Computed values

monoclinic ordered Ta0.5Nb0.5Ga3 (space group No. 12) by PET-MAD-S 1.6 (machine-learned potential) -> frequency of the lowest Γ-point optical mode (negative values denote imaginary frequencies) 93.67 cm^-1
rhombohedral ordered Ga0.8Al0.2Sb (space group No. 160) by DFT (PBEsol) -> frequency of the lowest Γ-point optical mode (negative values denote imaginary frequencies) 32.93 cm^-1
tetragonal Li4NF (space group No. 88) by PET-MAD-S 1.6 (machine-learned potential) -> frequency of the lowest Γ-point optical mode (negative values denote imaginary frequencies) 139.3 cm^-1
orthorhombic TiMoCo (space group No. 46) by MACE-MPA-0 (machine-learned potential) -> frequency of the lowest Γ-point optical mode (negative values denote imaginary frequencies) 91.23 cm^-1
trigonal HfWCN (space group No. 156) by PET-OMAD-S (machine-learned potential) -> frequency of the lowest Γ-point optical mode (negative values denote imaginary frequencies) 124.2 cm^-1
monoclinic PbSnI4 (space group No. 10) by PBE+D3(BJ) -> frequency of the lowest Γ-point optical mode (negative values denote imaginary frequencies) 32.78 cm^-1
monoclinic TiTa2W3 (space group No. 10) by EAM (force field) -> frequency of the lowest Γ-point optical mode (negative values denote imaginary frequencies) 76.33 cm^-1
tetragonal ordered InP0.2As0.8 (space group No. 119) by PET-MAD-S 1.6 (machine-learned potential) -> frequency of the lowest Γ-point optical mode (negative values denote imaginary frequencies) 43.53 cm^-1